DFT results

1. Si dangling bond (backed by three C) with added NH2 near the interface of Al2O3 on 4H-SiC(0001), depth 0.9 Å in the 4H-SiC, Al2O3 on Si-face (0001), interface 1: DFT (r2SCAN) (remark: one site in one model; the site was built around H, so may be tight; a lower structure may be missing; the passivant also bonds to other atoms; its depth differs with its charge; not checked against measurements) passivation reaction energy (negative if exothermic) exchanging atoms with N2 molecules and H2 molecules (Fermi level at mid-gap of 4H-SiC) -2.29 eV, ΔE_r of passivation by NH3 releasing 1/2 H2 (ΔE_r < 0 exothermic), E_F = midgap of 4H-SiC -1.30 eV